fluorite-type SrCl2 [Fm-3m], Se substituting for Cl, 25% Se by hybrid DFT (HSE06) (remark: doubtful: the k-mesh, or the interpolation on it, may be too coarse) -> theoretical widest band gap in the vicinity of the Fermi level 4.243 eV, total spin magnetic moment of the cell 0.333 μB, maximum local spin moment 0.175 μB; vs expt.: undoped SrCl2 (Fm-3m): band gap = 7.5 eV
rhombohedral AlBAsSb [#160], (112̄0)-oriented surface, film thickness 5.8 Å by DFT (PBE) -> WF 4.92 eV